{"compound": "thallium purple bronze TlMo₆O₁₇", "method": "r²SCAN+U", "states at the Fermi level per eV per atom of its element (Tl 6s)": 0.00, "states at the Fermi level per eV per atom of its element (Tl 6p)": 0.001, "states at the Fermi level per eV per atom of its element (Mo 4d)": 0.12, "states at the Fermi level per eV per atom of its element (O 2p)": 0.012}
{"compound": "Ba₃GaI₂", "space_group": "#12", "method": "r²SCAN+rVV10", "sizes of spin moments (with spin-orbit coupling, Ga) [μB]": 0.30}
{"compound": "MgOsO4", "space_group": "Cmmm", "method": "DFT (r2SCAN)", "hole mass (along c) [m_e]": 0.56, "hole mass (along a) [m_e]": 8.8, "hole mass (along b) [m_e]": 13}
{"compound": "K2Na2Eu4Ta2O13", "space_group": "C2/c", "method": "DFT (r2SCAN)", "energy above hull [meV/atom]": 0.0, "cohesive energy [eV/atom]": 5.74, "density [g/cm³]": 6.32, "formation energy with spin-orbit coupling [eV/atom]": -2.905}
{"compound": "Na2AcIrO6", "space_group": "P21/c", "method": "DFT (r2SCAN)", "energy above hull [meV/atom]": 110, "cohesive energy [eV/atom]": 4.73, "density [g/cm³]": 6.73, "formation energy with spin-orbit coupling [eV/atom]": -1.755}
{"compound": "Rb₂SrNpO₄", "space_group": "#10", "method": "hybrid DFT (HSE06)", "computed band gap [eV]": 3.10}
{"compound": "SrIr6In12", "space_group": "R-3m", "method": "DFT (r2SCAN)", "permittivity at 633 nm (ε1)": 0.33, "permittivity at 633 nm (ε2)": 18}
{"compound": "BaCaNiZn", "space_group": "R3m", "method": "r²SCAN+rVV10", "elastic constant (C11) [GPa]": 51.6, "elastic constant (C12) [GPa]": 28.3, "elastic constant (C13) [GPa]": 12.8, "elastic constant (C33) [GPa]": 31.9, "elastic constant (C44) [GPa]": 5.8, "elastic constant (C14) [GPa]": 2.5}
{"compound": "Hf₃Fe₄As₄", "space_group": "#6", "method": "DFT (r2SCAN)", "mean Bader basin volume (Hf) [Å³]": 14.0, "mean Bader basin volume (Fe) [Å³]": 13.0, "mean Bader basin volume (As) [Å³]": 21.8}
{"compound": "Mg₈CuIn₂", "space_group": "#71", "method": "DFT (r2SCAN)", "states at the Fermi level per eV per atom of its element (Cu 3d)": 0.042, "states at the Fermi level per eV per atom of its element (In 5s)": 0.059, "states at the Fermi level per eV per atom of its element (In 5p)": 0.58}
{"compound": "YRh₃In₂", "space_group": "#164", "method": "DFT (r2SCAN)", "mean interband ε2 from 800 to 2500 nm": 34}
{"compound": "Mn₂AgAl₃", "space_group": "#123", "method": "DFT (r2SCAN)", "net moment [μB/atom]": 0.00}